rVV10 predicts that a substitutional Po impurity at the Te site (PoTe) (site 1 of 2) in S2SeTeW2 [P3m1, #156] (on 1 of 8 sublattice sites) has a substitution energy of 0.71 eV. r2SCAN+rVV10 gives Bi substituting for Si in Ti5Si3 [P63/mcm] (1 in 18) a substitution energy of 2.14 eV. DFT-r2SCAN predicts that Nb substituting for V in V3Co [Pm-3n] (1 in 24) has a substitution energy of 0.54 eV. DFT-r2SCAN predicts that a substitutional As impurity at the Si site (AsSi) in wurtzite-stannite Cu2Se4SiZn (on 1 of 4 sublattice sites) has a substitution energy of 1.82 eV. DFT-r2SCAN gives a substitutional Sn impurity at the Ti site (SnTi) in Cr2Ti [Fd-3m, #227] (on 1 of 8 sublattice sites) a substitution energy of 0.61 eV. DFT (LDA) gives Ni substituting for Si in SrSiO3 [Pm-3m] (1 in 8) (remark: doubtful: it includes the strain energy of another functional's geometry) a substitution energy of 8.00 eV. DFT-r2SCAN gives a substitutional Sb impurity at the Te site (SbTe) in BaF4H2O2Te [Pmn21, #31] (on 1 of 4 sublattice sites) a substitution energy of -0.25 eV. DFT-PBEsol predicts that a substitutional Cd impurity at the Mg site (CdMg) in CuMgY [C2/m, #12] (on 1 of 12 sublattice sites) has a substitution energy of -0.40 eV. SevenNet-l3i5 (machine-learned potential) predicts that a substitutional S impurity at the Te site (STe) (site 1 of 2) in Te2Ti [P63mc, #186] (on 1 of 16 sublattice sites) (remark: doubtful: it includes the strain energy of another functional's geometry) has a substitution energy of -0.88 eV. MACE-MPA-0 (machine-learned potential) predicts that a substitutional O impurity at the C site (OC) (next to 1 Hf and 5 Ti) in C4Hf2Ti3 [C2/m, #12] (on 1 of 12 sublattice sites) has a substitution energy of -3.53 eV. PET-OMat-S (machine-learned potential) predicts that a substitutional Sn impurity at the Al site (SnAl) (site 1 of 3) in Al3Cu4Zn [Pmma, #51] (on 1 of 12 sublattice sites) has a substitution energy of 1.26 eV. PET-MAD-S 1.6 (machine-learned potential) gives a substitutional Cl impurity at the S site (ClS) (next to 3 Sn) in S4Se4Sn3Zr [C2/m, #12] (on 1 of 8 sublattice sites) a substitution energy of -1.02 eV.